Relaxed structures from a DFT study of randomly placed W atoms on Al sites in RuAl (Pm-3m); 11.8 per 100 lattice sites, or 24% of the Al sites

They can include metastable forms, forms that only their symmetry keeps from distorting, and reference structures, such as a clean host or a free molecule. Many lattices were held, and may come from another functional. Learned potentials proposed many of the starting structures, and made any amorphous part.

A periodic cell (81 Al, 106 Ru and 25 W atoms), relaxed in PBEsol with the lattice free:
212
Lattice="-0.0062 -12.0191 6.0126 2.9947 -6.0013 -12.0115 15.018 3.0133 3.0077" pbc="T T T"
Al 4.508 -7.475 -10.526
Ru 2.997 -9.01 -9.015
Ru 6.004 -8.992 -9.024
Ru 2.993 -5.991 -8.984
Ru 6.005 -5.982 -8.998
Ru 9.007 -5.992 -9.025
Ru 12.028 -5.997 -9.043
Al 4.532 -10.546 -7.552
W 4.56 -7.509 -7.6
Al 7.538 -7.497 -7.555
Al 4.548 -13.533 -7.506
Al 7.478 -10.528 -7.528
Al 10.513 -7.493 -7.532
Al 13.459 -7.486 -7.501
Al 4.511 -4.505 -7.525
Al 7.493 -4.503 -7.52
Al 10.527 -4.502 -7.536
Al 13.481 -4.501 -7.502
Al 16.512 -4.47 -7.499
Ru 3.003 -17.998 -5.964
Ru 2.97 -14.987 -5.963
Ru 5.994 -15.007 -5.973
Ru 2.97 -11.996 -6.012
Ru 5.998 -11.979 -5.983
Ru 8.997 -12.021 -6.004
Ru 11.989 -12.033 -5.99
Ru 3.021 -8.998 -6.026
Ru 5.995 -8.973 -6.019
Ru 8.993 -9.006 -6.037
Ru 11.998 -9.038 -6.026
Ru 14.999 -9.002 -5.992
Ru 17.971 -8.99 -6.001
Ru 2.989 -6.016 -5.991
Ru 5.997 -6.006 -5.982
Ru 8.978 -5.994 -6.014
Ru 11.986 -6.007 -6.039
Ru 15.019 -6.017 -6.028
Ru 3.002 -3.043 -6.005
Ru 6.01 -3.018 -5.965
Ru 8.993 -2.999 -5.984
Ru 11.983 -2.985 -6.002
Ru 14.99 -3.003 -5.989
W 16.555 -10.599 -4.563
W 16.451 -1.498 -4.58
Al 4.519 -16.483 -4.464
Al 7.504 -16.488 -4.505
Al 10.516 -16.497 -4.476
Al 4.539 -13.517 -4.515
Al 7.468 -13.525 -4.49
W 10.458 -13.538 -4.477
Al 13.514 -13.535 -4.474
W 4.568 -10.519 -4.487
Al 7.542 -10.521 -4.51
Al 10.471 -10.501 -4.512
W 13.424 -10.518 -4.516
W 7.569 -7.577 -4.508
Al 4.511 -7.509 -4.484
Al 10.532 -7.492 -4.519
Al 13.457 -7.465 -4.541
W 16.492 -7.459 -4.499
W 1.396 -4.487 -4.483
W 4.503 -4.503 -4.499
W 7.626 -4.525 -4.476
Al 10.564 -4.532 -4.497
Al 13.453 -4.518 -4.511
Al 16.486 -4.491 -4.533
W 10.624 -1.503 -4.477
Al 13.5 -1.524 -4.483
Ru 2.977 -15.003 -2.97
Ru 8.993 -15.007 -2.98
Ru 12.003 -14.993 -2.997
Ru 14.993 -15.009 -2.971
Ru 3.018 -12.011 -3.019
Ru 6.017 -11.983 -2.966
Ru 9.009 -11.989 -2.97
Ru 12.014 -12.007 -2.999
Ru 14.983 -11.981 -2.975
Ru 3.017 -9.02 -3.029
Ru 6.019 -8.987 -3.017
Ru 9.02 -8.987 -2.997
Ru 12.009 -9.015 -3.003
Ru 15.006 -9.002 -3.037
Ru 2.987 -6.012 -3.017
Ru 5.992 -5.995 -3.002
Ru 8.982 -6.009 -3
Ru 12.006 -6.025 -2.998
Ru 15.013 -6.009 -3.015
Ru 3.004 -3.029 -3.008
Ru 5.996 -3.009 -2.99
Ru 9.004 -2.997 -2.999
Ru 12.006 -3.011 -2.969
Ru 15.026 -3.028 -2.971
Ru 5.984 -14.993 -2.943
W 4.524 -13.467 -1.506
Al 7.535 -13.517 -1.499
Al 10.506 -13.521 -1.496
Al 13.476 -13.518 -1.467
Al 16.487 -13.522 -1.509
Al 1.484 -10.511 -1.467
Al 7.508 -10.475 -1.477
W 10.533 -10.46 -1.452
Al 13.502 -10.464 -1.484
Al 1.489 -7.559 -1.468
Al 4.501 -7.555 -1.455
Al 10.531 -7.477 -1.453
Al 13.481 -7.481 -1.484
Al 16.496 -7.509 -1.48
W 16.465 -4.611 -1.468
Al 1.485 -4.502 -1.473
Al 7.518 -4.515 -1.45
Al 10.527 -4.543 -1.476
Al 13.462 -4.534 -1.459
Al 7.533 -1.491 -1.469
Al 10.526 -1.49 -1.476
Al 13.469 -1.493 -1.506
Al 1.489 -1.45 -1.5
Al 4.503 -10.482 -1.447
W 16.486 -10.502 -1.443
Al 7.523 -7.515 -1.443
W 4.48 -4.57 -1.367
W 4.455 -1.403 -1.45
Ru 3.025 -12.05 -0.02
Ru 6.032 -12.037 0.023
Ru 9.02 -12.033 0.032
Ru 12.008 -11.997 -0.004
Ru 14.985 -12.005 0.014
Ru 2.994 -9.023 -0.027
Ru 6.025 -9.021 0.003
Ru 9.031 -9.024 0.006
Ru 12.033 -9.001 0.002
Ru 15.023 -8.992 -0.02
Ru 2.964 -6.012 -0.02
Ru 5.99 -6.008 -0.001
Ru 8.994 -6.015 0.008
Ru 12.028 -6.007 0.03
Ru 15.018 -6 0.004
Ru 2.99 -2.994 -0.018
Ru 5.981 -2.978 -0.018
Ru 9.008 -2.981 0.004
Ru 12.012 -2.988 0.03
Ru 15.03 -3.001 0.013
Ru 3.011 0.013 0.023
Ru 6.014 0.015 -0.009
Ru 9.02 0.04 -0.026
Ru 12.028 0.046 0.016
Ru 15.02 0.014 0.03
W 13.462 -1.519 1.438
Al 1.485 -13.475 1.492
Al 4.476 -13.503 1.511
W 7.509 -13.448 1.526
Al 1.505 -10.498 1.451
Al 4.484 -10.491 1.495
Al 7.521 -10.456 1.504
Al 10.53 -10.485 1.527
Al 13.489 -10.466 1.526
Al 16.476 -10.474 1.535
Al 1.506 -7.56 1.525
Al 4.459 -7.549 1.481
Al 7.51 -7.521 1.529
Al 10.539 -7.493 1.494
Al 1.522 -4.521 1.511
Al 4.501 -4.533 1.521
Al 7.517 -4.52 1.482
Al 10.498 -4.544 1.481
Al 13.474 -4.54 1.544
Al 4.494 -1.484 1.513
W 7.555 -1.475 1.537
Al 10.512 -1.485 1.486
Al 10.489 1.537 1.489
W 13.485 1.641 1.512
Al 13.488 -7.488 1.585
Ru 3.006 -12.04 3.004
Ru 6.011 -12.03 3.021
Ru 9.011 -12.025 3.005
Ru 12.02 -12.01 3.018
Ru 15.02 -12.039 3.02
Ru 2.982 -9.041 3
Ru 5.992 -9.035 3.012
Ru 9.009 -9.018 3.011
Ru 11.995 -9.005 3.018
Ru 15.02 -9.018 3.001
Ru 2.986 -6.013 2.983
Ru 5.979 -6.021 2.983
Ru 8.988 -6.006 3.022
Ru 11.979 -5.979 3.049
Ru 15.003 -5.982 3.016
Ru 6.009 -3.006 2.974
Ru 9.024 -3.012 3
Ru 11.988 -2.972 3.038
Ru 15 -2.975 3.005
Ru 12.021 0.022 2.997
Ru 15.003 0.023 3.01
W 7.492 -4.553 4.429
W 13.503 -1.504 4.443
Al 1.513 -10.504 4.518
Al 4.449 -10.469 4.498
Al 10.537 -10.478 4.495
W 7.516 -10.445 4.507
Al 13.52 -10.448 4.519
Al 4.479 -7.526 4.482
Al 7.472 -7.518 4.473
Al 10.494 -7.508 4.464
Al 13.515 -7.513 4.481
Al 10.5 -4.532 4.501
Al 13.508 -4.532 4.481
Ru 6.004 -9.018 6.017
Ru 9.006 -8.98 6.009
Ru 11.991 -8.97 6.019
Ru 15.023 -8.991 6.03
Ru 11.979 -5.993 6.043
Ru 15.002 -6.011 6.026
Al 13.517 -7.508 7.529

A periodic cell (81 Al, 106 Ru and 25 W atoms), relaxed in PBEsol with the lattice free:
212
Lattice="-3.0051 6.0069 -12.0133 3.0061 -12.009 -6.0046 -15.0273 -3.0019 0.0012" pbc="T T T"
Al -13.511 -7.489 -16.543
Al -10.52 -7.542 -16.543
Al -7.504 -7.547 -16.538
Al -4.507 -7.538 -16.478
Al -7.52 -4.48 -16.502
W -4.499 -4.462 -16.547
Al -1.521 -4.497 -16.514
Ru -12.048 -8.985 -15.022
Ru -9.02 -9.022 -15.019
Ru -15.043 -5.999 -15.001
Ru -12.005 -5.992 -14.984
Ru -9.016 -6.005 -15.032
Ru -6.008 -5.968 -15.048
Ru -3.022 -5.985 -15.036
Ru -0.011 -5.981 -15.031
Ru -15.019 -2.983 -14.995
Ru -12.001 -2.993 -14.969
Ru -9.017 -2.981 -14.987
Ru -6.019 -2.984 -15.014
Ru -3.021 -3.006 -15.007
W -13.597 -4.564 -13.588
Al -13.506 -10.469 -13.504
Al -10.554 -10.524 -13.516
W -10.476 -7.662 -13.528
Al -13.533 -7.528 -13.511
Al -7.513 -7.509 -13.531
Al -4.528 -7.512 -13.543
W -1.431 -7.485 -13.547
W -10.429 -4.583 -13.513
Al -7.491 -4.52 -13.509
Al -1.521 -4.517 -13.517
Al -16.569 -1.519 -13.49
Al -13.529 -1.504 -13.491
Al -4.471 -1.484 -13.493
Al -1.546 -1.51 -13.477
W -10.487 -1.45 -13.474
Al -7.499 1.51 -13.51
Al -4.506 1.461 -13.495
W -4.502 -4.518 -13.441
W -7.419 -1.486 -13.421
Ru -12.021 -8.98 -11.995
Ru -8.998 -9.031 -11.997
Ru -5.999 -9.016 -11.994
Ru -2.993 -8.989 -11.998
Ru -0.008 -8.993 -12.018
Ru -15.033 -6.014 -11.983
Ru -12.02 -5.997 -12.008
Ru -9.033 -6.015 -12.02
Ru -6.025 -6.022 -12.03
Ru -3.008 -6.044 -12.037
Ru -0.001 -5.997 -12.012
Ru -14.998 -3.014 -11.995
Ru -12.014 -3.031 -12.001
Ru -9.019 -3.001 -12.002
Ru -6.025 -3.003 -12.004
Ru -3.015 -3.036 -11.99
Ru -15.038 -0.013 -12.047
Ru -12.014 -0.013 -12.018
Ru -9.003 0.003 -12.008
Ru -6.008 0.02 -11.999
Ru -2.997 -0.004 -11.99
Ru -15.058 3.014 -12.042
Ru -12.011 2.985 -12.025
Ru -8.985 2.998 -12.018
Ru -5.991 3.02 -12.027
Ru -3.005 3.009 -12.033
Al -13.527 -10.518 -10.488
Al -10.534 -10.507 -10.507
Al -7.516 -10.503 -10.488
W -4.555 -10.456 -10.549
Al -13.532 -7.549 -10.495
Al -10.478 -7.54 -10.487
Al -7.518 -7.511 -10.483
Al -4.522 -7.482 -10.502
Al -1.472 -7.48 -10.482
W -13.565 -4.572 -10.541
Al -4.532 -4.561 -10.464
Al -1.542 -4.562 -10.5
Al -10.502 -4.531 -10.471
Al -7.479 -4.545 -10.474
Al -10.5 -1.482 -10.52
Al -4.508 -1.483 -10.492
Al -1.539 -1.493 -10.518
W -13.568 -1.377 -10.514
Al -16.548 1.517 -10.538
Al -10.509 1.52 -10.512
Al -7.481 1.533 -10.485
Al -4.495 1.521 -10.489
Al -1.52 1.503 -10.527
Al -13.574 1.569 -10.538
Al -4.485 4.497 -10.507
Al -7.482 -1.472 -10.446
Ru -12.011 -12.025 -8.998
Ru -8.997 -12.038 -9.001
Ru -5.976 -12.029 -9.017
Ru -8.998 -9.053 -8.975
Ru -12.009 -8.997 -8.998
Ru -5.998 -9.04 -8.983
Ru -3.018 -9.037 -9.017
Ru -0.007 -9.019 -9.011
Ru -12.055 -5.997 -9.011
Ru -9.037 -6.019 -8.996
Ru -6.026 -6.049 -8.994
Ru -3.009 -6.044 -9.013
Ru 0.01 -5.994 -9.013
Ru -15.017 -3.006 -9.017
Ru -12.055 -2.985 -9.016
Ru -9.035 -2.99 -9.024
Ru -6.008 -3.006 -9.022
Ru -2.997 -3.021 -9.019
Ru -0.016 -2.991 -8.994
Ru -15.038 0.004 -9.037
Ru -12.025 0.021 -9.027
Ru -9.019 0.022 -9.017
Ru -5.996 0.031 -8.997
Ru -2.968 0.016 -8.995
Ru -9.024 3.017 -9.01
Ru -5.981 3.044 -8.999
Ru -2.975 3.011 -9.016
Al -7.489 -4.503 -7.569
Al -4.529 -1.484 -7.555
W -10.485 -1.437 -7.621
Al -7.488 1.53 -7.551
Al -10.534 -13.485 -7.468
W -10.562 -10.517 -7.521
Al -7.508 -10.53 -7.494
Al -1.487 -10.485 -7.513
Al 1.481 -10.473 -7.491
Al -13.543 -7.548 -7.53
Al -10.494 -7.525 -7.535
Al -7.526 -7.501 -7.52
Al -4.527 -7.488 -7.539
Al -1.483 -7.482 -7.514
Al 1.5 -7.501 -7.544
Al -1.536 -4.573 -7.527
W -13.524 -4.514 -7.533
Al -10.487 -4.514 -7.546
Al -4.519 -4.516 -7.535
Al -7.476 -1.495 -7.549
W -1.626 -1.529 -7.549
Al -13.558 -1.448 -7.507
Al -10.489 1.544 -7.505
Al -4.507 1.507 -7.53
Al -1.511 1.542 -7.499
W -4.535 -10.463 -7.41
Ru -12.048 -11.987 -5.987
Ru -9.015 -11.98 -5.996
Ru -5.984 -12.002 -6.001
Ru -2.991 -12.012 -6.005
Ru -0.023 -12.019 -5.998
Ru 2.963 -11.982 -6.017
Ru -12.021 -8.983 -5.997
Ru -9.01 -8.98 -5.974
Ru -6.022 -8.985 -5.975
Ru -3.013 -8.993 -6.005
Ru -0.014 -8.992 -5.998
Ru -12.035 -5.99 -6.012
Ru -9.04 -5.978 -5.977
Ru -6.029 -6.005 -6
Ru -3.023 -6.024 -6.003
Ru 0.01 -5.996 -5.999
Ru -15.015 -3.031 -6.037
Ru -12.009 -3.007 -6.041
Ru -9.042 -2.993 -6.02
Ru -6.008 -2.989 -6.013
Ru -2.994 -3.007 -6.008
Ru 0.009 -3.003 -6.015
Ru -15.031 0.006 -6.009
Ru -11.982 -0.015 -6.027
Ru -9.003 -0.024 -6.017
Ru -6.011 0.035 -5.966
Ru -2.997 0.011 -5.994
W -7.417 -4.492 -4.574
Al -10.53 -10.533 -4.53
Al -7.513 -10.519 -4.524
W -10.515 -7.585 -4.518
Al -13.534 -7.521 -4.509
Al -7.502 -7.482 -4.495
Al -4.513 -7.482 -4.508
Al -1.482 -7.486 -4.486
Al 1.495 -7.501 -4.505
W -1.51 -4.581 -4.541
W -10.524 -4.492 -4.492
Al -4.497 -4.51 -4.522
Al -7.479 -1.507 -4.516
Al -4.501 -1.505 -4.514
Al -1.536 -1.498 -4.513
Al -13.528 -1.45 -4.536
W -10.512 -1.418 -4.483
W -4.47 1.539 -4.515
Al -1.496 1.52 -4.517
W -13.601 -4.481 -4.439
Ru -12.022 -5.996 -3.025
Ru -9.019 -6 -3
Ru -6.023 -6.005 -2.98
Ru -3.026 -6.005 -2.997
Ru 0.014 -5.994 -3.006
Ru -15.033 -2.987 -3.02
Ru -12.026 -2.998 -3.044
Ru -9.024 -3.02 -3.045
Ru -6.002 -3 -3.005
Ru -2.985 -3.007 -3
Ru -0.001 -3.01 -3.025
Ru -6.017 0.009 -2.977
Ru -3.005 -0.018 -2.982
Al -13.527 -4.47 -1.463
Al -10.523 -4.478 -1.465
Al -7.495 -4.461 -1.486
Al -7.531 -1.53 -1.474
W -4.521 -1.523 -1.463
W -1.426 -1.52 -1.463
Al -10.52 -1.507 -1.439

A periodic cell (81 Al, 106 Ru and 25 W atoms), relaxed in PBEsol with the lattice free:
212
Lattice="0.0004 -5.9987 12.0089 -9.0037 9 6.0052 -12.0117 -9.0046 -3.0059" pbc="T T T"
W -13.448 -7.582 -1.481
Al -10.475 -7.529 -1.463
Ru -12.028 -9.024 0.009
Ru -15.003 -6.017 -0.004
Ru -12.02 -5.982 -0.009
Ru -9.013 -5.975 0.016
Ru -9.019 -2.979 0.008
Ru -6.011 -2.958 0.003
Al -13.5 -7.524 1.492
Al -10.494 -7.532 1.484
Al -16.512 -4.472 1.492
Al -13.51 -4.474 1.51
W -10.465 -4.45 1.486
Al -7.47 -4.47 1.488
Al -4.542 -4.476 1.478
Al -13.515 -1.46 1.478
Al -10.5 -1.472 1.503
Al -7.492 -1.503 1.516
Al -4.517 -1.513 1.499
Al -1.519 -1.51 1.521
W -4.491 1.445 1.545
Ru -12.015 -9.003 3.009
Ru -8.997 -8.99 3.015
Ru -15.011 -6.018 2.993
Ru -11.993 -6.01 2.987
Ru -9.019 -5.989 3.003
Ru -6.009 -5.983 2.994
Ru -18.023 -2.987 3.011
Ru -15.008 -2.993 2.991
Ru -12 -3.003 2.992
Ru -9.013 -3.013 3.015
Ru -6.011 -2.975 3.019
Ru -3.018 -2.986 2.989
Ru -18.018 -0.012 2.985
Ru -15.022 -0.007 2.994
Ru -12.018 -0.007 3.016
Ru -9.007 -0.016 3.014
Ru -6.003 -0.001 3.004
Ru -3.015 -0.007 3.018
Ru -9.017 3.005 3.007
Ru -6.007 2.988 2.999
Al -13.515 -10.517 4.49
Al -10.495 -10.511 4.506
W -13.513 -7.558 4.515
W -10.43 -7.593 4.514
Al -7.466 -7.51 4.495
Al -13.527 -4.502 4.483
W -7.377 -4.505 4.499
Al -4.477 -4.489 4.518
W -16.485 -4.422 4.497
Al -19.488 -1.478 4.524
Al -16.479 -1.467 4.526
Al -13.525 -1.493 4.51
Al -10.53 -1.482 4.52
Al -7.526 -1.504 4.521
Al -4.534 -1.538 4.549
Al -1.503 -1.542 4.509
Al -16.52 1.461 4.527
W -13.573 1.464 4.487
Al -10.503 1.473 4.51
Al -7.512 1.495 4.504
Al -4.525 1.496 4.518
Al -13.555 4.513 4.522
W -10.58 4.528 4.476
W -7.486 4.555 4.477
W -10.547 -4.453 4.568
Ru -11.994 -12.008 6.019
Ru -15.012 -9 5.992
Ru -12.018 -9.004 6.014
Ru -8.997 -9.008 6.013
Ru -15.019 -6.018 5.974
Ru -12.019 -6.013 5.979
Ru -9.019 -5.989 5.967
Ru -6.012 -5.995 6.02
Ru -18.01 -3.006 6.005
Ru -15.003 -3.014 6.01
Ru -12.018 -2.999 6.017
Ru -9.014 -3.02 6.002
Ru -6.029 -2.993 6.033
Ru -2.998 -2.985 6.02
Ru -18.004 -0.008 6.017
Ru -14.993 -0.012 6.013
Ru -12.021 0.001 6.02
Ru -9.013 -0.006 6.031
Ru -6.005 0.008 5.999
Ru -3 0.012 5.993
Ru -15.016 2.989 6.005
Ru -12.004 3.006 5.994
Ru -9.015 3.033 5.998
Ru -5.999 3.02 6.002
Ru -11.985 6.01 5.99
Ru -9.004 6.014 5.998
Al -13.513 -10.518 7.515
Al -10.483 -10.51 7.487
Al -16.535 -7.509 7.486
Al -13.529 -7.506 7.524
Al -10.485 -7.509 7.508
Al -7.498 -7.501 7.487
Al -4.51 -7.5 7.495
Al -16.505 -4.491 7.516
Al -13.522 -4.496 7.521
Al -10.514 -4.517 7.546
Al -7.504 -4.498 7.527
Al -4.49 -4.485 7.479
Al -1.523 -4.495 7.5
Al -19.474 -1.485 7.527
Al -16.494 -1.497 7.5
Al -13.534 -1.483 7.539
W -10.508 -1.482 7.51
Al -7.495 -1.48 7.493
Al -4.486 -1.519 7.514
W -4.548 1.428 7.488
Al -16.488 1.471 7.506
Al -13.524 1.481 7.503
Al -10.525 1.503 7.477
Al -7.518 1.499 7.494
Al -7.502 4.513 7.487
W -10.547 4.529 7.574
Ru -12.017 -12.017 9.031
Ru -8.986 -12.011 9.01
Ru -15.016 -9.027 8.979
Ru -12.007 -9.031 9.003
Ru -8.993 -9.005 9.01
Ru -6.003 -8.992 8.993
Ru -18.03 -5.991 8.988
Ru -15.033 -6.018 8.965
Ru -12.024 -6.016 8.968
Ru -8.997 -5.999 8.977
Ru -5.991 -5.996 9.003
Ru -2.987 -6.02 9.007
Ru -20.988 -3.008 9.009
Ru -18.002 -2.997 9.011
Ru -15.009 -3.013 9.016
Ru -12.013 -2.994 9.006
Ru -9.011 -2.97 8.989
Ru -6.02 -2.983 9.028
Ru -2.999 -2.99 9.042
Ru -14.993 0.011 9.008
Ru -11.984 0.014 9.011
Ru -8.991 0.018 9.024
Ru -6.013 0.003 8.999
Ru -12.02 3 8.984
Ru -9.004 2.996 9.011
Ru -5.994 3.005 8.982
Ru -8.996 6.002 8.999
W -10.421 -10.468 10.434
W -4.505 -4.534 10.386
Al -7.459 -10.474 10.532
W -13.575 -10.41 10.514
Al -16.483 -7.504 10.478
Al -13.526 -7.47 10.478
Al -10.517 -7.48 10.464
Al -7.507 -7.482 10.485
Al -4.522 -7.523 10.476
W -19.502 -4.491 10.53
Al -16.503 -4.52 10.481
W -13.52 -4.53 10.489
Al -10.5 -4.529 10.484
Al -7.521 -4.529 10.493
Al -1.499 -4.514 10.48
Al -16.469 -1.478 10.497
Al -13.524 -1.495 10.5
Al -10.532 -1.508 10.51
W -7.532 -1.504 10.536
Al -4.515 -1.499 10.516
Al -13.545 1.498 10.534
W -10.559 1.507 10.513
Al -7.481 1.5 10.534
Al -10.529 4.517 10.54
W -7.495 4.54 10.487
Ru -15.002 -9.003 11.997
Ru -11.999 -9.006 11.995
Ru -18.01 -6.002 11.982
Ru -15.021 -6.005 11.983
Ru -12.002 -6.02 11.986
Ru -8.999 -6.014 12.008
Ru -5.988 -5.981 12.015
Ru -3.011 -6.001 12.016
Ru -17.994 -3.012 12.01
Ru -15.024 -3.011 12.01
Ru -12.013 -3.008 12.007
Ru -8.993 -3 12.008
Ru -5.984 -3.038 12.024
Ru -2.993 -3.031 12.036
Ru -15.008 -0.011 12.02
Ru -12.011 -0.013 12.013
Ru -9.018 0.017 12.009
Ru -6.01 -0.015 11.997
Ru -12.006 2.984 12.006
Ru -8.992 3.006 12.007
Al -16.525 -7.508 13.515
W -7.59 -4.56 13.512
Al -16.486 -4.536 13.491
Al -13.513 -4.538 13.483
Al -10.549 -4.527 13.505
Al -16.504 -1.483 13.53
W -13.562 -1.512 13.506
Al -10.501 -1.497 13.488
Al -7.491 -1.493 13.517
Al -4.525 -1.488 13.507
Al -10.524 1.499 13.491
Al -7.48 1.495 13.491
W -19.461 -4.529 13.558
Ru -15.016 -3.015 15.004
Ru -12.007 -3 15.017
Ru -12.007 -0.005 14.994
Ru -9.016 0 15.01
Ru -5.998 0.012 15.012
Ru -8.989 2.999 14.994
Al -10.503 1.505 16.502
Al -7.489 1.513 16.473
Ru -9.008 2.989 18.005
